{"compound": "HfZrC2", "space_group": "Pmmn", "system": "(010) surface, 9.3 Å film", "method": "GGA-PBEsol", "surface energy [J/m2]": 1.92}
{"compound": "Co2Cu(001) surface", "space_group": "P2/m, no. 10", "system": "d_slab = 12.3 Å", "method": "GGA-PBE", "mean distance to the nearest neighbour [Å]": 2.437, "distance between the film's outermost nuclei [Å]": 10.37, "shortest distance between two atoms [Å]": 2.377}
{"compound": "TiNbC2(10-10) surface", "space_group": "R-3m, no. 166", "system": "d_slab = 4.5 Å", "method": "GGA-PBEsol", "remark": "doubtful: it includes the strain energy of another functional's geometry", "surface energy [J/m2]": 4.33}
{"compound": "TlTiPSe5", "space_group": "C2/m, no. 12", "method": "GGA-PBE", "lattice constant a [Å]": 19.16, "lattice constant b [Å]": 7.390, "lattice constant c [Å]": 6.961, "density [g/cm³]": 4.661, "mean distance to the nearest neighbour [Å]": 2.409, "β of the conventional cell [°]": 101.3}
{"compound": "Fe2CoNi(110) surface", "space_group": "P4/mmm, no. 123", "system": "d_slab = 7.2 Å", "method": "GGA-PBE", "work function [eV]": 4.60}
{"compound": "ordered Ge0.5SiSn0.5C", "space_group": "Cm, no. 8", "method": "PET-OMAD-S (machine-learned potential)", "formation energy [eV/atom]": 0.37}
{"compound": "antifluorite Li2Se(111) surface", "system": "d_slab = 10.3 Å", "method": "SCAN", "ionization potential [eV]": 4.81}
{"compound": "InGaSe2", "space_group": "R3m", "system": "sheet, 2 layers", "method": "PBE0@PBE", "calculated band gap [eV]": 2.27}